Calculated properties

crystal  space group  theory  result
La6RuIr2Br3  C2/m  r2SCAN+rVV10  shortest La–Ru bond length 2.81 Å; shortest La–Ir bond length 2.84 Å; shortest La–Br bond length 3.34 Å
C10H18CaO5  P-1  r2SCAN+rVV10  shortest H–O bond length 0.97 Å; shortest H–C bond length 1.09 Å; shortest C–O bond length 1.25 Å; shortest Ca–O bond length 2.33 Å
Y7IrSe5  Cmc21  r2SCAN+rVV10  shortest Y–Ir bond length 2.80 Å; shortest Y–Se bond length 2.81 Å
CuF5Ge  Immm  DFT-r2SCAN  shortest Ge–F bond length 1.78 Å; shortest Cu–F bond length 1.99 Å
HfSe  Pnma  DFT-r2SCAN  shortest Hf–Se bond length 2.73 Å
MgNiSn6Sr2  P-3m1  DFT-r2SCAN  shortest Ni–Sn bond length 2.61 Å; shortest Mg–Sn bond length 2.99 Å; shortest Sr–Sn bond length 3.57 Å
Cl3CuMg  P21/m  r2SCAN+rVV10  shortest Cu–Cl bond length 2.21 Å; shortest Mg–Cl bond length 2.49 Å
Ag2Na2PaTe4  C2/m  r2SCAN+rVV10  shortest Ag–Te bond length 2.81 Å; shortest Pa–Te bond length 3.10 Å; shortest Na–Te bond length 3.18 Å
Ir2Ni3Sr  Cmcm  DFT-r2SCAN  shortest Ni–Ir bond length 2.45 Å; shortest Sr–Ni bond length 3.03 Å
K2SrHgCl6  R3  r2SCAN+rVV10  shortest Hg–Cl bond length 2.65 Å; shortest Sr–Cl bond length 2.83 Å; shortest K–Cl bond length 3.06 Å
BrFeO2Ra  Cmcm  r2SCAN+U  shortest Fe–O bond length 1.95 Å; shortest Fe–Br bond length 2.77 Å; shortest Ra–O bond length 2.77 Å
HgNp2I6  P-31m  r2SCAN+rVV10  shortest Np–I bond length 3.12 Å; shortest Hg–I bond length 3.60 Å
MoSeTe  P-6m2  r2SCAN+rVV10  shortest Mo–Se bond length 2.55 Å; shortest Mo–Te bond length 2.70 Å
ScFeSi  I4/mmm  DFT-r2SCAN  shortest Fe–Si bond length 2.45 Å; shortest Sc–Si bond length 2.74 Å
HgI4KNa  P21/m  r2SCAN+rVV10  shortest Hg–I bond length 2.77 Å; shortest Na–I bond length 3.15 Å; shortest K–I bond length 3.44 Å
Ga2PtSr2  C2/m  DFT-r2SCAN  shortest Pt–Ga bond length 2.52 Å; shortest Sr–Pt bond length 3.15 Å
As2CuO2Y2Zn  P-4m2  DFT-r2SCAN  shortest Y–O bond length 2.23 Å; shortest Cu–As bond length 2.50 Å; shortest Zn–As bond length 2.50 Å
Al8Ga  I4/mmm  DFT-r2SCAN  dNN(Al–Al) 2.80 Å; shortest Ga–Al bond length 2.83 Å
C2H8N10O2  P21/c  r2SCAN+rVV10  shortest H–N bond length 1.03 Å; shortest O–N bond length 1.29 Å; dNN(N–N) 1.31 Å; shortest C–N bond length 1.34 Å
SrCaCo  C2/m  r2SCAN+rVV10  dNN(Co–Co) 2.25 Å; shortest Ca–Co bond length 2.94 Å; shortest Sr–Co bond length 3.02 Å
Ba3P3Pd2  Cmcm  r2SCAN+rVV10  dNN(P–P) 2.25 Å; shortest Pd–P bond length 2.51 Å; shortest Ba–Pd bond length 3.19 Å; shortest Ba–P bond length 3.20 Å
BO4V2  P21/c  r2SCAN+U  shortest B–O bond length 1.35 Å; shortest V–O bond length 1.98 Å
Cr2FeIr9  P4/mmm  DFT-r2SCAN  shortest Cr–Ir bond length 2.66 Å; dNN(Ir–Ir) 2.68 Å; shortest Fe–Ir bond length 2.69 Å
CaCuMnSe3  P21/m  DFT-r2SCAN  shortest Cu–Se bond length 2.43 Å; shortest Mn–Se bond length 2.57 Å; shortest Ca–Se bond length 2.96 Å
CuNi5Rh6  Immm  DFT-r2SCAN  shortest Ni–Rh bond length 2.56 Å; dNN(Ni–Ni) 2.57 Å; shortest Rh–Cu bond length 2.60 Å
BeBr4Cu2  I-42m  DFT-r2SCAN  shortest Be–Br bond length 2.20 Å; shortest Cu–Br bond length 2.45 Å
CrRh2Si  I4/mmm  DFT-r2SCAN  shortest Rh–Cr bond length 2.60 Å; shortest Rh–Si bond length 2.60 Å
AgSe8Zr4  R-3m  r2SCAN+rVV10  shortest Zr–Se bond length 2.69 Å; shortest Ag–Se bond length 2.81 Å
C14H13N3O2  P-1  r2SCAN+rVV10  shortest C–H bond length 1.08 Å; shortest C–O bond length 1.22 Å; shortest C–N bond length 1.28 Å
Cu2F8PbTl  I-4  DFT-r2SCAN  shortest Cu–F bond length 1.94 Å; shortest Tl–F bond length 2.29 Å; shortest Pb–F bond length 2.47 Å
AuMg4PdPt2  R-3m  DFT-r2SCAN  shortest Mg–Pt bond length 2.71 Å; shortest Mg–Pd bond length 2.72 Å; shortest Mg–Au bond length 2.76 Å
NiFeIrO6  P-31c  r2SCAN+U  shortest Ir–O bond length 1.91 Å; shortest Fe–O bond length 1.98 Å; shortest Ni–O bond length 2.06 Å